Computed values

PBEsol predicts that randomly placed Zr atoms on Al sites in CuAl2 in I4/mcm (2.9 per 100 lattice sites, or 4% of the Al sites) (remark: many defects may have changed form on relaxing) has a minimum interatomic distance r_min for Zr-Zr pairs of 3.62 angstrom, a d_min(Zr–Cu) of 2.65 angstrom, a d_min(Zr–Al) of 2.70 angstrom, a minimum interatomic distance r_min for Cu-Cu pairs of 2.38 angstrom, a d_min(Cu–Al) of 2.36 angstrom and a minimum interatomic distance r_min for Al-Al pairs of 2.56 angstrom.